Computed values

crystal; system; functional; remark; result
non-crystalline SiO2 bearing 4.1 fluorine atoms per nm²; etch step (*O)2SiF2 + CH3F(g) → (*O)SiF3 + *OCH3 (CH3F breaking the Si-O back bond), reacting Si: initial d(Si-F) = 1.56, 1.58 Å, d(Si-O) = 1.60, 1.61 Å, 1.61 Å bond broken, 1.45 nm² supercell; rev-vdW-DF2//r2SCAN+rVV10; "not checked against measurements; one patch of a glass that a learned potential made; one site of one small amorphous model; the surface is metastable, as it has a lower form"; "reactant adsorption energy (negative if bound) -0.29 eV; product energy minus the sum of the isolated reactant energies -0.24 eV"
Si(001)-(2×1)-Cl surface with SB steps (rebonded); reaction GeH2(g) + Cl* → GeH2Cl* (insertion in a surface bond) at a surface Si atom that is rebonded to a step, A = 4.73 nm² per surface cell; rev-vdW-DF2//r2SCAN+rVV10; not checked against measurements; "adsorption energy before reaction (negative if bound) -1.15 eV; reaction energy with the separated reactants as the zero of energy, to the product -1.73 eV"